Calculated properties

PBE predicts that post-perovskite calcium iridate (at 12 GPa) has a longest distance from O to its first shell of neighbours of 2.037 Å and a change in volume of -6.387 %.

PBE+U gives Na4Co2O5 (P21/c) a formation energy of -1.6 eV per atom.

PBE gives scandium monoarsenide (ScAs) (Fm-3m) (on the lattice of YAs) a Poisson's ratio (Hill average) of 0.159, a longitudinal speed of sound in a polycrystal of 4.538 km/s, a transverse speed of sound in a polycrystal of 2.889 km/s and an elastic Debye temperature of 324.2 K.

PET-OMat-S (machine-learned potential) predicts that Na6GeS (P-6m2) has an elastic constant C11 of 24.44 GPa, an elastic constant C12 of 26.36 GPa, an elastic constant C13 of 7.15 GPa, an elastic constant C33 of 40.52 GPa and an elastic constant C44 of 6.80 GPa.

PBE predicts that Hf2WRuN4 (Pmmm) has a density of states within about 0.2 eV of the Fermi level of 0.545 states/eV per atom.

PBE predicts that Ta3VSe10 (Cm) (-1% biaxial strain in the (001) plane) has a density of states within about 0.4 eV of the Fermi level of 0.557 states/eV per atom, an energy relative to the unstrained cell of 1.360 meV/atom and a mean in-plane stress, positive in tension of -0.687 GPa.

GW (G0W0@PBE) predicts that YGaAl2N4 (P3m1) (on the lattice of InGaAl2N4) has a computed band gap of 3.0 eV.

SevenNet-l3i5 (machine-learned potential) predicts that HfZr2Ti2N5 (R-3m) (-0.8% biaxial strain in the (0001) plane) has a volume of 11 Å³ per atom.